Calculated properties

1. F-terminated amorphous SiO2 (4.1 F nm⁻²), O atom (in C4H12HfO4; bonded to C and Hf; one of 3 alike) of reacted Hf(OMe)4 (split into C3H9HfO3 (on O) and CH3O (on Si)), adsorption density 0.69 nm⁻²: r²SCAN ΔSCF on r²SCAN+rVV10 geometries (remark: its lab check passed, but had no case like this; one small patch, and a learned potential made the glass; the surface is metastable, as it has a lower form; other products may be lower) core-level O 1s binding energy (from the vacuum level of the adsorbate-free surface, calibrated to one measured line) 536.88 eV, core-level O 1s binding-energy shift (relative to the substrate's own line) -1.93 eV, initial-state part of the O 1s shift (relative to the substrate's own line) -1.31 eV, final-state (screening) part of the O 1s shift (relative to the substrate's own line) -0.62 eV
2. amorphous InGaZnO4 (a-InGaZnO4), In atom (bonded to 6 O; to 5 O without the defect; 2.51 Å from the defect) at interstitial H (charge -1; as a hydroxyl; nearest metals Ga at 2.4 Å, In at 2.5 Å, In at 2.7 Å, In at 2.9 Å and In at 3.1 Å): r2SCAN (remark: such values missed their lab check, which had only other elements; a learned potential made the glass; metals trap two of the electrons, and in HSE06 such forms are almost never as stable as charge +1; includes a lasting rearrangement of the glass) quadrupole coupling C_Q of ¹¹⁵In 257 MHz, field-gradient asymmetry η 0.57